Calculated properties

Within PET-OMAD-S (machine-learned potential), Y2Ga2Ge2N (space group I4/mmm) is found to have an atomic volume of 18 Å^3/atom. Within r2SCAN+rVV10, ordered HfPdSi0.5Ge1.5 (space group Amm2) is found to have a near-Fermi-level density of states (DOS, window half-width ≈ 0.2 eV) of 0.253 states/eV per atom. Within WC, CaMnSb2 (space group P4/nmm) is found to have a highest spin moment of any atom of 3.591 μ_B. Within GFN1-xTB (tight binding), TiO2-II (space group Pbcn) is found to have a Debye characteristic temperature from elastic data of 664.7 K. As measured, TiO2 (tetragonal) has a Debye temperature of 760 K (single crystal).